Computed values

Formula, System, Method, Remark, Result
the aqueous oxidation of the Ge-H bond of GeH3-H by H2SO5, "3 further explicit waters, etchant at 1 mol/L, its parts already together, one-step oxidation", ωB97M-V/SMD//B3LYP-D4, "this method missed its lab check; probably too high, as this functional overestimates saddles with a long O-O bond", "electronic energy of the transition state relative to the separated reactants (Ge-O forms, H-O forms, Ge-H breaks, O-O breaks and H transfer) 101.6 kJ/mol"
H2O2/F⁻-mediated oxidation of the Ge-Ge bond of GeH2(GeH3)-GeH3 (cluster model for Ge) in water, "concerted oxidation pathway, 3 extra explicit waters, 1 mol L⁻¹ pre-associated etchant", ωB97M-V/SMD//B3LYP-D4, this method missed its lab check, "electronic energy of the transition state relative to the separated reactants (2 Ge-O bonds form, Ge-Ge breaks, O-O breaks and H transfer) 121.5 kJ/mol"
oxidation of the Si-Si bond in the silicon cluster model Si(SiH3)(OH)2-SiH3 by H2SO5 in aqueous solution, "concerted oxidation pathway, 3 extra explicit waters, 1 mol L⁻¹ pre-associated etchant", ωB97M-V/SMD//B3LYP-D4, this method missed its lab check, "electronic energy of the transition state relative to the separated reactants (2 Si-O bonds form, Si-Si breaks, O-O breaks and 2 H transfers) 40.0 kJ/mol"
Si–N bond cleavage in water of the SiRN model cluster Si(SiH3)3–NHSiH3 by H3PO4, "extra explicit H2O: 3, etchant: 1 mol/L, pathway: direct, no adduct", ωB97M-V/SMD//B3LYP-D4, "this method missed its lab check; no saddle was found, so a constrained structure stands in for it", electronic energy of the transition state relative to the separated reactants (Si-O forms and Si-N breaks) -18.2 kJ/mol
"the aqueous oxidation of the Si-H bond of Si-H at a corner of a ten-atom cage cut from silicon and capped with H, as on a (111) face (a cluster model of silicon) by H2SO5", "3 further explicit waters, etchant at 1 mol/L, its parts already together, one-step oxidation", ωB97M-V/SMD//B3LYP-D4, "this method missed its lab check; probably too high, as this functional overestimates saddles with a long O-O bond", "electronic energy of the transition state relative to the separated reactants (Si-O forms, H-O forms, Si-H breaks, O-O breaks and H transfer) 97.2 kJ/mol"
"Si-H bond oxidation by H2O2 with HCl in aqueous solution, SiH(GeH3)2-H cluster model of SiGe", "concerted oxidation pathway, 3 extra explicit waters, 1 mol L⁻¹ pre-associated etchant", ωB97M-V/SMD//B3LYP-D4, "this method missed its lab check; probably too high, as this functional overestimates saddles with a long O-O bond", "electronic energy of the transition state relative to the separated reactants (Si-O forms, H-O forms, Si-H breaks, O-O breaks and H transfer) 98.9 kJ/mol"